Calculated properties

compound & symmetry & system & theory & remark & result \\
\hline
3C-SiC & F-43m & B on Si's site next to C on Si's site, in its lowest form at each charge & DFT (r2SCAN) & not checked against measurements & P$_{min}$ (q = 0), lowest principal value of the elastic dipole tensor P$_{ij}$ (P > 0 for expansion) -23.3 eV; middle principal value of the elastic dipole tensor P$_{ij}$ at q = 0 (positive = expands the crystal) -22.3 eV; elastic dipole tensor, max. principal value (q = 0, > 0 for expansion) -11.1 eV \\
α-aluminium oxide & R$\bar{3}$c & silver interstitial, most stable geometry for each charge state & DD-r2SCAN & the same atoms are lower as another defect; not checked against measurements & lowest eigenvalue of the elastic dipole tensor in charge state +1, with the Fermi level at the VBM (positive for lattice expansion) 24.7 eV; intermediate principal double-force moment of the defect (elastic dipole, positive = expansive), charge +1, Fermi level at the top of the valence band 24.7 eV; largest principal elastic dipole component, q = +1, Fermi level referenced to and set at the VBM (positive sign for lattice dilation) 42.9 eV \\
wurtzite GaN & P63mc & Zn on Ga's site next to Zn on Ga's site, in its lowest form at each charge & DD-r2SCAN & the pair may not be bound; not checked against measurements & lowest eigenvalue of the elastic dipole tensor in charge state -2, with the Fermi level at the VBM (positive for lattice expansion) 4.0 eV; intermediate principal double-force moment of the defect (elastic dipole, positive = expansive), charge -2, Fermi level at the top of the valence band 4.3 eV; largest principal elastic dipole component, q = -2, Fermi level referenced to and set at the VBM (positive sign for lattice dilation) 9.4 eV \\
monoclinic gallia & - & germanium–zinc defect pair (Ge$_{\mathrm{Ga}}$–Zn$_{\mathrm{Ga}}$), most stable geometry for each charge state & DD-r2SCAN & the supercell may bias an open shell's anisotropy; not checked against measurements & lowest eigenvalue of the elastic dipole tensor in charge state +1, with the Fermi level at the VBM (positive for lattice expansion) 2.0 eV; intermediate principal double-force moment of the defect (elastic dipole, positive = expansive), charge +1, Fermi level at the top of the valence band 3.1 eV; largest principal elastic dipole component, q = +1, Fermi level referenced to and set at the VBM (positive sign for lattice dilation) 5.4 eV \\
HfZrO$_{4}$ (hafnium zirconate) & Pc & nitrogen–titanium defect pair (N$_{\mathrm{O}}$–Ti$_{\mathrm{Hf}}$), atomically ordered alloy, global-minimum geometry for each charge state q & hybrid DFT (HSE06) & not checked against measurements & lowest eigenvalue of the elastic dipole tensor in charge state +1, with the Fermi level at the VBM (positive for lattice expansion) -5.5 eV; intermediate principal double-force moment of the defect (elastic dipole, positive = expansive), charge +1, Fermi level at the top of the valence band -1.2 eV; largest principal elastic dipole component, q = +1, Fermi level referenced to and set at the VBM (positive sign for lattice dilation) 2.6 eV \\